DFT results

[ωB97M-V/SMD//B3LYP-D4 with no outer waters] aqueous species Al(OH)2(H2O)3⁺, singlet trigonal-bipyramidal complex: lowest Al–OH WBI = 0.64, WBI_max(Al–OH) = 0.65, smallest WBI between Al and a coordinated water molecule = 0.32, highest WBI among the Al–H2O bonds = 0.37